Computed values

r²SCAN+U run on β-Mn2O7V2 (space group C2/m, No. 12) finished: percent change of axes for 1 percent of volume (a) = 0.65, percent change of axes for 1 percent of volume (b) = 0.33, percent change of axes for 1 percent of volume (c) = 0.12
r²SCAN run on AsBePSn (space group Cc, No. 9) finished: percent change of axes for 1 percent of volume (a) = 0.33, percent change of axes for 1 percent of volume (b) = 0.34, percent change of axes for 1 percent of volume (c) = 0.33
r²SCAN run on thorium platinum germanide ThPt2Ge2 (space group P4/nmm, No. 129) (remark: In frozen waves, with the same functional and other k-points, the mode nearest to the one at 12 cm⁻¹ lies at 7i, so that frequency is doubtful) finished: percent change of axes for 1 percent of volume (a) = 0.36, percent change of axes for 1 percent of volume (c) = 0.28
r²SCAN+U run on lithium titanium oxide LiTi2O4 (space group P2/m, No. 10) (remark: In frozen waves, with the same functional and other k-points, the mode nearest to the one at 513i cm⁻¹ lies at 491i, so that frequency is doubtful; In frozen waves, with the same functional and other k-points, the mode nearest to the one at 36 cm⁻¹ lies at 74, so that frequency is doubtful) finished: percent change of axes for 1 percent of volume (a) = 0.38, percent change of axes for 1 percent of volume (b) = 0.33, percent change of axes for 1 percent of volume (c) = 0.29
r²SCAN+U run on magnesium tantalum molybdenum oxide Mg2TaMoO6 (space group R3, No. 146) finished: percent change of axes for 1 percent of volume (a) = 0.31, percent change of axes for 1 percent of volume (c) = 0.38
r²SCAN run on Ni3B (space group Pnma) finished: percent change of axes for 1 percent of volume (a) = 0.33, percent change of axes for 1 percent of volume (b) = 0.34, percent change of axes for 1 percent of volume (c) = 0.33
r²SCAN run on MnFe6Ge6 (space group P6/mmm) finished: percent change of axes for 1 percent of volume (a) = 0.33, percent change of axes for 1 percent of volume (c) = 0.35
r²SCAN+rVV10 run on tin telluride Sn7Te10 (space group R-3m, No. 166) finished: percent change of axes for 1 percent of volume (a) = 0.15, percent change of axes for 1 percent of volume (c) = 0.69